MACE-MPA-0 (machine-learned potential) predicts that HfPt2Au [P4/mmm] (on the lattice of HfPt2Ni) has a lowest ω_opt(Γ) (< 0 if imaginary) of 118.0 cm⁻¹.
rVV10 gives InSiTe₂S [C2] (pressurized to 0.5 GPa) a lowest ω_opt(Γ) (< 0 if imaginary) of 29.95 cm⁻¹.
DFT-r2SCAN predicts that Os₂Ca₂Ge₂C [C2/m] has a lowest ω_opt(Γ) (< 0 if imaginary) of 104.8 cm⁻¹.
r2SCAN+D3(BJ) gives ZrVS₃Te [P3m1] a lowest ω_opt(Γ) (< 0 if imaginary) of 25.16 cm⁻¹.